Calculated properties

Pt4AgTi4Cu (space group Pmm2); EAM (force field) (remark: doubtful: the cell and its end members may not have kept one structure); enthalpy of mixing ΔH_mix from the Pmmm end members Pt4AgCu5 and Pt4AgTi5: -18.55 meV/atom
orthorhombic Ag1 Cu4 Pt4 Ti1 (space group Pmmm); MS-PBEl (remark: doubtful: it includes the strain energy of another functional's geometry); enthalpy of mixing ΔH_mix from the Pmmm end members Pt4AgCu5 and Pt4AgTi5: -118.2 meV/atom